When Li on Zn's site next to W on In's site in InGaZnO4 (P2/m) (Ga and Zn ordered in rows, charge +1, spin 1/2, on the In site with 6 O at a mean 2.19 Å, about C1 symmetry, nucleus: W with 6 O at 1.85 to 2.08 Å, part of the defect and with the most spin) is calculated with HSE06 (remark: transition-metal guests' couplings missed their lab check; sensitive to the k-mesh; much of the isotropic part may be the PAW potential's error; the PAW potential made test molecules' isotropic parts too large; the orbital term is left out, and may be large; the isotropic part lacks core polarization; in a test radical the isotropic part was over 25% off the all-electron value), the principal ¹⁸³W hyperfine value (smallest in size) is -51.5 MHz, the principal ¹⁸³W hyperfine value (middle in size) is -61.1 MHz and the principal ¹⁸³W hyperfine value (largest in size) is -157 MHz. When a tungsten substitutional (W_Ge) in diamond-cubic germanium (Fd3̄m, no. 227) (at the measured lattice, charge 0, spin 1, about Td symmetry, nucleus: W with 4 Ge at 2.48 Å, part of the defect and with the most spin) is calculated with HSE06 (remark: transition-metal guests' couplings missed their lab check; much of the isotropic part may be the PAW potential's error; the PAW potential made test molecules' isotropic parts too large; the orbital term is left out, and may be large; the isotropic part lacks core polarization; in a test radical the isotropic part was over 25% off the all-electron value), the principal ¹⁸³W hyperfine value (smallest in size) is -39.2 MHz, the principal ¹⁸³W hyperfine value (middle in size) is -39.2 MHz and the principal ¹⁸³W hyperfine value (largest in size) is -39.2 MHz.